1. breakdown of CNH₂ already adsorbed on Si/Ti-terminated Ti₅Si₃(0001) into NH₂* and adsorbed C: harmonic transition-state theory on r2SCAN+rVV10//rev-vdW-DF2 (remark: the same calculation in rev-vdW-DF2 missed its lab check on barriers; run without spin, with rev-vdW-DF2's change with spin added; the program warned about an electronic state; a lower path, on which other bonds change too, may exist) log10 of the forward rate constant in s⁻¹ at 200 °C 0.8, log10 of the forward rate constant in s⁻¹ at 300 °C 3.1, log10 of the forward rate constant in s⁻¹ at 400 °C 4.7
2. cubic yttrium oxide (Ia3̄), Sb_Y, charge +1, spin 1/2, on the Y site with 6 O at a mean 2.28 Å, about C3 symmetry, nucleus: Y with 6 O at 2.27 to 2.31 Å, 5.3 Å from the atom with the most spin, mean of 3 alike: PBEsol on HSE06 geometries (remark: this charge is never the stable one) site spin magnetisation (Voronoi-cell integration) 0.001 electrons
3. amorphous indium gallium zinc oxide with an atomic ratio of In:Ga:Zn = 3:1:1, metal with a share of the trapped electrons at an O vacancy holding one H (charge -1; with two electrons trapped on metals): HSE06 ΔSCF on r2SCAN geometries (remark: not checked against measurements; a learned potential made the glass; without the cell's charged background, about 0.2 eV higher per unit of positive charge; most sites may ionize in a larger cell; some sites include a lasting rearrangement of the glass; most sites are probably less stable than at charge +1) site-averaged Zn 2p CLS (5 Zn sites, site BE minus mean Zn BE in the defect-free film) -0.02 eV, ΔE_B(Zn 2p) relative to the Zn average in the defect-free film (minimum of 5 Zn sites) -0.19 eV, Zn 2p binding energy minus its mean over Zn atoms in the defect-free film, highest of 5 sites where the atom in question is Zn 0.22 eV
4. TS of the protolysis InH₂F(g) + H₂(g) → InH₃(g) + HF(g), on the singlet potential energy surface: ωB97X-D3(BJ) imaginary frequency magnitude 1002 cm^-1, length of the extra indium-hydrogen bond connecting the two reaction partners 2.04 Å, Mayer bond order of the additional In–H bond between the two reactants 0.15, Hirshfeld charge of the first reactant fragment 0.02 e
5. ScCp3 adsorbed on Al/Sc-terminated Al3Sc(111) precovered with 6.9 CH3 per nm², A = 2.03 nm²: RPBE//rev-vdW-DF2 (remark: the same calculation in rev-vdW-DF2 missed its lab check on clean surfaces; it binds differently on the clean surface) shift in adsorption energy vs. the clean surface (positive if weaker) 0.58 eV
6. iridium oxide (P4₂/mnm), bound P–vacancy pair, with the vacancy on the Ir site,, P uptake from PH₃ with H₂ evolution, at a site bordered by 6 O, counting the cost of creating the vacancy by moving one Ir to its elemental phase: r2SCAN meta-GGA (remark: not checked against measurements) heat of solution without zero-point correction -1.91 eV, ZPE-corrected solution energy -2.08 eV
7. cleavage of CH₂CHCHCCH₂* into CH₂CCHCCH₂* and H* on Al/Cu-terminated η2-CuAl(001) (setting with b shortest and a longest): optB88-vdW//rev-vdW-DF2 (remark: the same calculation in rev-vdW-DF2 missed its lab check) activation energy from the adsorbed reactant 1.45 eV, energy of the activated complex relative to the reactant in the gas phase -1.21 eV
8. solid Ga2(C4H11OSi)2(CH2SiMe3)4 (C4H11OSi has SMILES C[Si](C)(C)C[O-], CH2SiMe3 has SMILES C[Si](C)(C)[CH2-]), molecular solid, P1̄, 2 f.u. per primitive cell: r2SCAN+rVV10//rev-vdW-DF2 (remark: the same calculation in rev-vdW-DF2 missed its lab check on differences between like compounds; melting and decomposition are ignored) log10 of the vapor pressure in Pa at 25 °C -7.1, log10 of the vapor pressure in Pa at 150 °C 1.1, log10 of the vapor pressure in Pa at 200 °C 3.2, log10 of the vapor pressure in Pa at 250 °C 4.8, T_sub(P_vap = 1 Torr) 447 K
9. polar orthorhombic Pca2₁ Hf₀.₅Zr₀.₅O₂ with La on an Hf site paired with a vacant O site at the 180° domain wall on (110), tetragonal pattern inverted, polar layers aligned, layer-by-layer cation ordering along c, defect charge q = +1, located at (0, 0, 0) and (0.25, -0.25, -0.25) of the non-polar parent cell, 3-coordinate O site, one defect per 74 Å² of wall, oxygen crossing the cation plane as the wall moves: HSE06 on r2SCAN+rVV10 geometries (remark: not checked against measurements; depends on the cell's width) DW migration barrier, defect-free, same wall area 0.283 eV
10. ordered Mg₀.₂₅Zn₀.₇₅Se (P4̄3m), Br_Se, chemically ordered alloy: r2SCAN meta-GGA Bader charge on Br for defect charge state q = +1 -0.69 e
11. amorphous GaZnO_x (Ga/Zn = 1/5), Zn atom (bonded to 4 O; 3.91 Å from the defect) at an O vacancy holding one H (charge +1; as H on metal; the missing O was bonded to 4 Zn; nearest metals Zn at 1.8 Å, Zn at 1.9 Å, Zn at 2.6 Å, Zn at 2.7 Å and Zn at 3.1 Å): r2SCAN meta-GGA (remark: not checked against measurements; a learned potential made the glass; without the cell's charged background, about 0.2 eV higher per unit of positive charge; with the core hole its sign may differ) initial-state Zn 1s core-level shift (CLS) from the mean Zn binding energy in the defect-free film 0.26 eV, initial-state Zn 1s core-level shift (CLS) from the same atom's binding energy in the pristine structure -0.10 eV
12. SiCl₂* → SiCl* + Cl* on O-precovered, Si-terminated Mo₃Si(110) (11.8 O/nm²), A = 1.35 nm²: r2SCAN+rVV10//rev-vdW-DF2 (remark: the same calculation in rev-vdW-DF2 missed its lab check on clean surfaces' barriers; the layer has a lower arrangement that the search missed; the saddle has no imaginary mode on a rigid slab; the surface itself rearranges; the layer rearranges into a higher form than its reference, and a lower one may exist) ΔE_a,app (covered − clean), with gas-phase reference states 0.45 eV
13. amorphous indium gallium zinc oxide with an atomic ratio of In:Ga:Zn = 2:1:3, O atom (neighbours Zn at 1.91 Å (which has 4 O), Zn at 1.93 Å (4 O), Zn at 1.96 Å (4 O); 3.11 Å from the defect) at an O vacancy (charge +2; the missing O was bonded to 2 In and 2 Zn; nearest metals Zn at 1.8 Å, In at 2.6 Å, Zn at 2.6 Å, In at 2.7 Å and In at 3.4 Å): LAK ΔSCF on r2SCAN geometries (remark: not checked against measurements; a learned potential made the glass; includes a lasting rearrangement of the glass; without the cell's charged background, about 0.2 eV higher per unit of positive charge) O 1s binding energy relative to the average for oxygen in the defect-free film -0.61 eV
14. pristine (1̄11) facet of m-ZrO₂, N atom (bonded to 3 Si, and to Zr of the surface) of intact adsorbed trisilylamine, at a coverage of 0.75/nm²: HSE06 ΔSCF on r2SCAN+rVV10 geometries (remark: its lab check passed, but had no case like this; at best metastable, as a reacted form is lower) N 1s binding energy (referenced to the vacuum level of the adsorbate-free surface, calibrated to one measured line) 402.46 eV
15. Ga3AlP4 (P-43m), Ca on Al's site, an ordered alloy, with the pure elements as reservoirs: rev-vdW-DF2 with HSE06 band edges (remark: not converged with the cell's size; not checked against measurements) defect formation energy at mid-gap 1.22 eV, favored charge state for the Fermi level at the gap center -1 e
16. alpha-alumina (R3̄c), nearest-neighbor Cuᵢ–Ca_Al pair, charge +1, spin 1/2, about C1 symmetry, nucleus: O with 4 Al at 1.88 to 2.09 Å and 1 Cu at 2.02 Å, 2.02 Å from the atom with the most spin: HSE06 hybrid DFT isotropic hyperfine parameter a for ¹⁷O -12.5 MHz, axial component of the ¹⁷O hyperfine tensor, (A∥ − A_iso)/2 -6.60 MHz, ¹⁷O quadrupolar coupling constant C_Q 1.79 MHz, quadrupolar asymmetry parameter η_Q 0.21, site spin magnetisation (Voronoi-cell integration) 0.029 electrons, l = 0 projected spin population in the atom's PAW sphere 0.002 electrons
17. amorphous indium gallium zinc oxide with an atomic ratio of In:Ga:Zn = 1:2:1, Ga atom (bonded to 4 O; 3.79 Å from the defect) at an O vacancy (charge +2; the missing O was bonded to 2 In, 1 Ga and 1 Zn; nearest metals In at 2.3 Å, In at 2.5 Å, Ga at 2.5 Å, Zn at 2.5 Å and In at 3.3 Å): r2SCAN meta-GGA (remark: not checked against measurements; a learned potential made the glass; without the cell's charged background, about 0.2 eV higher per unit of positive charge; with the core hole its sign may differ) initial-state Ga 1s core-level shift (CLS) from the mean Ga binding energy in the defect-free film -0.42 eV, initial-state Ga 1s core-level shift (CLS) from the same atom's binding energy in the pristine structure -0.22 eV
18. amorphous ZnSnO3, one H2 molecule, at one cell's lowest site, centred 2.29 Å from the nearest atom of the undisturbed glass, closest contact H to O 2.16 Å, at rest: r2SCAN+rVV10 (remark: a learned potential made the glass; for the intact gas, which may also react with the glass; a lower site may be missing) harmonic vibrational frequency of the guest's highest mode with the glass atoms frozen 4290 cm^-1, 2nd highest guest harmonic frequency in the frozen-host approximation 710 cm^-1, ω_harm of the guest (3rd highest mode, fixed host) 560 cm^-1, 4th highest guest harmonic frequency in the frozen-host approximation 510 cm^-1, 5th highest guest harmonic frequency in the frozen-host approximation 410 cm^-1, 6th highest guest harmonic frequency in the frozen-host approximation 340 cm^-1
19. NiSi (Pnma), As-As pair (As on Si's site), MnP type structure, 96-site supercell, 3.19 Å apart, on lattice sites 3.16 Å apart, sharing 2 host neighbours: r2SCAN meta-GGA (remark: not checked against measurements) binding energy E_b (positive values indicate an attractive interaction) 0.027 eV
20. Ga₂O₃ in the amorphous phase, O atom (of a hydroxyl; neighbours Ga at 1.87 Å (which has 4 O), Ga at 2.22 Å (5 O); H at 0.969 Å; 0.97 Å from the defect) at interstitial H (charge +1; as a hydroxyl; nearest metals Ga at 2.4 Å, Ga at 2.7 Å, Ga at 3.1 Å, Ga at 3.3 Å and Ga at 3.3 Å), broadening width 1 eV, energies corrected to reproduce the experimental peak in ZnO: r2SCAN with half a core hole (remark: not checked against measurements; a learned potential made the glass) X-ray absorption cross-section σ at O K-edge peak 1 of 4 1.12 Mb, X-ray absorption cross-section σ at the 2nd of 4 O K-edge peaks 0.92 Mb, O K-edge absorption cross section at the 3rd of 4 peaks 1.14 Mb, σ_abs at the 4th of 4 O K-edge maxima 0.51 Mb
21. wurtzite aluminum nitride (P6₃mc), nearest-neighbor Hᵢ–Hf_Al pair, charge 0, atom: Hf with 1 H at 1.85 Å and 4 N at 2.04 to 2.11 Å, part of the defect: HSE06 ΔSCF on r2SCAN geometries (remark: such values missed their lab check, which had only other elements; the frozen core may make Hf's shifts 10 to 20% too large) Hf 4f core-level shift with respect to Hf_Al in the +1 charge state -0.92 eV
22. gas-phase protolysis Mo(CH2CHCH2)Cp(CO)2 + H2O2 → Mo(OOH)Cp(CO)2 + CH3CHCH2: transition-state theory with Eckart tunneling on r2SCAN-D4//ωB97X-D3(BJ) (remark: the same calculation in ωB97M-V missed its lab check on rates; part of the path wasn't followed, so the barrier may be higher) log10 of the high-pressure-limit rate constant (cm³ molecule⁻¹ s⁻¹) at 100 °C -22.8, log10 of the high-pressure-limit rate constant (cm³ molecule⁻¹ s⁻¹) at 200 °C -21.0, log10 of the high-pressure-limit rate constant (cm³ molecule⁻¹ s⁻¹) at 300 °C -19.8, log10 of the high-pressure-limit rate constant (cm³ molecule⁻¹ s⁻¹) at 400 °C -18.9
23. near-interface Ga vacancy, Si₃N₄ on the polar faces of Al₀.₂₅Ga₀.₇₅N, Al₀.₂₅Ga₀.₇₅N side of interface 2, the N-face (0001̄) of Al₀.₂₅Ga₀.₇₅N facing Si₃N₄, 3.9 Å in, 4 N neighbours: r2SCAN meta-GGA (remark: one site in one model; a nearby site is lower; a lower state of another sort isn't counted; the same calculation in HSE06 missed its lab check) E_t − E_v (0/-1), Al₀.₂₅Ga₀.₇₅N 1.23 eV
24. the reaction Al(CH3)3(g) + RuO4(g) → RuAl(s) + 3 CO(g) + 9/2 H2(g) + 1/2 O2(g): ωB97M-V with measured sublimation enthalpies and rev-vdW-DF2's formation energy of the solid (remark: this method missed its lab check) reaction enthalpy at 298 K -3.49 eV